DFT results

Q: What does hybrid DFT (HSE06) give for tetragonal Na2MoOBr5 in I4mm (remark: not the ground state)?
A: The net magnetic moment μ is 0.11 μ_B/atom.

Q: What does DFT (LDA) give for Co4Ni5 in I4/mmm?
A: The net magnetic moment μ is 1.04 μ_B/atom.

Q: What does hybrid DFT (HSE06) give for orthorhombic vanadium diselenide (VSe2) in Pnma?
A: The net magnetic moment μ is 0.36 μ_B/atom.

Q: What does HSEsol give for trigonal Fe2Zn2Ge in P-3m1?
A: The net magnetic moment μ is 1.05 μ_B/atom.

Task: estimate the HSE03 result for cubic NbCo2Ti in Fm-3m.
Answer: net magnetic moment μ 0.78 μ_B/atom

Task: estimate the PBEsol+SOC result for tetragonal GdIr2Ga2 in I4/mmm (uniaxial [001] strain of -1%).
Answer: net magnetic moment μ 1.41 μ_B/atom

Q: What does hybrid DFT (HSE06) give for trigonal manganese ditelluride (MnTe2) in P-3m1 (at the lattice parameters of VTe2)?
A: The net magnetic moment μ is 1.05 μ_B/atom.

Q: What does OFR2 give for cubic dicobalt silicide (Co2Si) in Fm-3m (+1% (001) biaxial strain) (remark: doubtful)?
A: The net magnetic moment μ is 0.14 μ_B/atom.

Task: estimate the DFT (LDA) result for cubic CrIr3 in Pm-3m (-1.5% (110) biaxial strain).
Answer: net magnetic moment μ 0.26 μ_B/atom

Q: What does DFT (LDA) give for cubic VZn3 in Fm-3m?
A: The net magnetic moment μ is 0.50 μ_B/atom.

Q: What does DFT-PBEsol give for orthorhombic Zr2VWCo2Si4 in C222?
A: The net magnetic moment μ is 0.29 μ_B/atom.

Task: estimate the WC result for cubic CoCu4Sn in F-43m (remark: not the ground state; doubtful).
Answer: net magnetic moment μ 0.23 μ_B/atom

Q: What does DFT-PBEsol give for tetragonal MnCd3Se4 in P-42m?
A: The net magnetic moment μ is 0.00 μ_B/atom.

Q: What does N12 give for tetragonal Cu4MnSe4 in I-42m (at 16 GPa)?
A: The net magnetic moment μ is 0.33 μ_B/atom.

Task: estimate the PBEsol+SOC result for tetragonal EuZn in P4/mmm.
Answer: net magnetic moment μ 0.00 μ_B/atom

Task: estimate the HISS result for FeIr2 in P-3m1.
Answer: net magnetic moment μ 1.61 μ_B/atom

Q: What does hybrid DFT (HSE06) give for monoclinic In3CrNi2O6 in C2/m?
A: The net magnetic moment μ is 0.42 μ_B/atom.

Task: estimate the DFT (r2SCAN) result for MnPt7 in I4/mmm.
Answer: net magnetic moment μ 0.00 μ_B/atom

Q: What does BLYP+U+SOC give for NiZrF6 in Fm-3m?
A: The net magnetic moment μ is 0.25 μ_B/atom.

Q: What does MS-B86bl give for rhombohedral PbCrF6 in R-3?
A: The net magnetic moment μ is 0.25 μ_B/atom.

Q: What does MS-B86bl give for cubic Ca2ZrFeO6 in Fm-3m?
A: The net magnetic moment μ is 0.20 μ_B/atom.

Task: estimate the DFT (LDA) result for orthorhombic FeBr4 in Cmmm.
Answer: net magnetic moment μ 0.00 μ_B/atom

Task: estimate the hybrid DFT (HSE06) result for Sc2CoIn in Cmmm (remark: doubtful: it relaxed to a cell whose proportions differ from the given one's by over 8%).
Answer: net magnetic moment μ 0.32 μ_B/atom

Task: estimate the hybrid DFT (HSE06) result for orthorhombic CoCuAg8 in Cmmm (at the lattice parameters of CoCuPt8).
Answer: net magnetic moment μ 0.19 μ_B/atom

Task: estimate the DFT (r2SCAN) result for tetragonal BaVNiSb2 in I-4m2.
Answer: net magnetic moment μ 0.28 μ_B/atom

Task: estimate the hybrid DFT (HSE06) result for rhombohedral RbCrS2 in R3m.
Answer: net magnetic moment μ 0.75 μ_B/atom

Q: What does hybrid DFT (HSE06) give for cubic MnPd2Pb in Fm-3m (+2.4% (001) biaxial strain)?
A: The net magnetic moment μ is 1.17 μ_B/atom.

Task: estimate the DFT (LDA) result for tetragonal Ta2Mo4CrWN4 in I4mm.
Answer: net magnetic moment μ 0.18 μ_B/atom

Task: estimate the DFT (r2SCAN) result for tetragonal CoAg2SnTe4 in I-42m (remark: not the ground state).
Answer: net magnetic moment μ 0.36 μ_B/atom

Task: estimate the DFT-PBEsol result for TiIrCoIn in F-43m.
Answer: net magnetic moment μ 0.25 μ_B/atom

Q: What does DFT (r2SCAN) give for monoclinic VH4O2Cl2 in C2/m (remark: not the ground state)?
A: The net magnetic moment μ is 0.33 μ_B/atom.

Task: estimate the hybrid DFT (HSE06) result for monoclinic NaTlFe2Se4 in C2 (at the lattice parameters of NaTlFe2S4).
Answer: net magnetic moment μ 0.00 μ_B/atom